Computed values

Task: estimate the WC result for an iridium-for-aluminum substitution in B20 AlPt (1 out of 32) (remark: doubtful: it includes the strain energy of another functional's geometry).
Answer: substitutional energy 3.3 eV

Q: What does MS1 give for a nitrogen-for-carbon substitution in CSbTi₂ [#166] (1 out of 7) (remark: doubtful: it includes the strain energy of another functional's geometry)?
A: The substitutional energy is -1.4 eV.

Q: What does vdW-DF2 give for an arsenic-for-nitrogen substitution in CN₂Ti₆ [#136] (1 out of 8) (remark: doubtful: it includes the strain energy of another functional's geometry)?
A: The substitutional energy is 4.6 eV.

Q: What does vdW-DF-cx give for Ta substituting for Zr in Zr2IrNi3Si4 [P-4m2] (1 in 8) (remark: doubtful: it includes the strain energy of another functional's geometry)?
A: The substitutional energy is 1.9 eV.

Q: What does PET-OMat-S (machine-learned potential) give for a platinum-for-nickel substitution (site 1 of 2) in HfNi₆Ta [#187] (1 out of 18)?
A: The substitutional energy is -0.7 eV.

Q: What does PET-OMat-S (machine-learned potential) give for a cadmium-for-palladium substitution (site 2 of 3) in Pd₁₂Sr [#71] (1 out of 24)?
A: The substitutional energy is -1.1 eV.

Q: What does DFT-PBEsol give for a phosphorus-for-indium substitution in InO₄V-V (1 out of 4)?
A: The substitutional energy is -0.6 eV.

Task: estimate the DFT-r2SCAN result for a magnesium-for-calcium substitution (15-fold site) in Ca₂Ni₁₂P₇ [#174] (1 out of 4).
Answer: substitutional energy 1.4 eV

Q: What does DFT-PBEsol give for a germanium-for-aluminum substitution (site 1 of 7) in ordered Ga₀.₁₂₅Al₀.₈₇₅P₀.₈₇₅As₀.₁₂₅ [#8] (1 out of 14)?
A: The substitutional energy is 1.7 eV.

Task: estimate the DFT-HSE06 result for Ge substituting for N in Lu2C3N6 [R32] (1 in 18).
Answer: substitutional energy 4.5 eV

Task: estimate the DFT-HSE06 result for a nitrogen-for-oxygen substitution in Lu₂O₄Sr [#141] (1 out of 16) (remark: doubtful: it includes the strain energy of another functional's geometry).
Answer: substitutional energy 5.6 eV

Task: estimate the SevenNet-l3i5 (machine-learned potential) result for Te substituting for As in Li2ThAs2 [P-3m1] (1 in 18).
Answer: substitutional energy -0.3 eV